DFT results

WO3 (Pm-3m) by PBEsol (remark: doubtful: it includes the strain energy of another functional's geometry) → ΔE relative to P4/ncc 13.55 meV atom⁻¹